PBEsol predicts that K₃Ag₃As₂ (space group R-3m, no. 166) (remark: doubtful) has a static dielectric constant ε0 of 14.0.

TASK gives Li₂MgCdAs₂ (space group P-4m2, no. 115) (cell parameters taken from Li₂MgCdP₂) a calculated Eg of 2.18 eV.